DFT results

Calculations on Cu2HgSiSe4 (I-42m) with r2SCAN meta-GGA yield an electron density of states mass of 0.064 m_e, an effective density of conduction states at 300 K of 4e+17 per cm³, a distance to the next conduction band of 1.76 eV, a hole mass of 0.77 m_e, a hole density of states mass of 1.6 m_e and an effective density of valence states at 300 K of 5e+19 per cm³.

Calculations on cobalt(II) sulfide (CoS) (P4/m, tetragonal) with r2SCAN meta-GGA yield an electron density of states mass of 9.3 m_e, an effective density of conduction states at 300 K of 7.1e+20 per cm³, a distance to the next conduction band of its spin of 0.00 eV, a hole mass of 14 m_e, a hole density of states mass of 15 m_e and an effective density of valence states at 300 K of 1.5e+21 per cm³.

Calculations on LaZr9O20 (P1) with r2SCAN meta-GGA yield an electron density of states mass of 5.3 m_e, an effective density of conduction states at 300 K of 3e+20 per cm³, a distance to the next conduction band of its spin of 3.05 eV, a distance to the conduction bottom of the other spin of 3.11 eV, a hole mass of 9.2 m_e and a hole density of states mass of 9.4 m_e.

Calculations on C₆H₁₂N₄O₆ (P2₁/c, monoclinic) with r2SCAN+rVV10 yield an electron density of states mass of 7.3 m_e, an effective density of conduction states at 300 K of 4.9e+20 per cm³, a distance to the next conduction band of 0.00 eV, a hole mass of 14 m_e, a hole density of states mass of 14 m_e and an effective density of valence states at 300 K of 1.3e+21 per cm³.

With r2SCAN meta-GGA, we obtain for Ag₄F₇Li (P1, triclinic) an electron density of states mass of 13 m_e, an effective density of conduction states at 300 K of 1.2e+21 per cm³, a distance to the next conduction band of its spin of 0.08 eV, a hole mass of 22 m_e, a hole density of states mass of 16 m_e and an effective density of valence states at 300 K of 1.7e+21 per cm³.

Calculations on Rb3CeAc2S6 (C2/m) with r2SCAN+rVV10 yield an electron density of states mass of 7.6 m_e, an effective density of conduction states at 300 K of 5.3e+20 per cm³, a distance to the next conduction band of its spin of 0.00 eV, a distance to the conduction bottom of the other spin of 0.05 eV, a hole density of states mass of 19 m_e and an effective density of valence states at 300 K of 2e+21 per cm³.

Calculations on HfNa₂Se₆Y₂ (C2/m, monoclinic) with r2SCAN+rVV10 yield an electron density of states mass of 1.2 m_e, an effective density of conduction states at 300 K of 3.3e+19 per cm³, a distance to the next conduction band of 0.27 eV, a hole mass of 0.65 m_e, a hole density of states mass of 1.2 m_e and an effective density of valence states at 300 K of 3.3e+19 per cm³.

Calculations on Fr₂I₅V (Fmm2, orthorhombic) with r2SCAN+U+rVV10 yield an electron density of states mass of 15 m_e, an effective density of conduction states at 300 K of 1.5e+21 per cm³, a distance to the next conduction band of its spin of 0.28 eV, a hole mass of 1.9 m_e, a hole density of states mass of 2.7 m_e and an effective density of valence states at 300 K of 1.1e+20 per cm³.